{"formula": "AgCu2SbS4", "sg": "I-42m", "xc": "r²SCAN", "magnetic moment [Bohr magnetons per atom]": 0.00}
{"formula": "ZnHf4N3", "sg": "P6_3/mmc", "xc": "r2SCANh", "magnetic moment [Bohr magnetons per atom]": 0.00}
{"formula": "Er3PdSn3", "sg": "C2/m", "xc": "r²SCAN", "remark": "4f moments left out", "magnetic moment [Bohr magnetons per atom]": 0.00}
{"formula": "CdSb2O6", "sg": "P-31m", "xc": "HSE", "magnetic moment [Bohr magnetons per atom]": 0.00}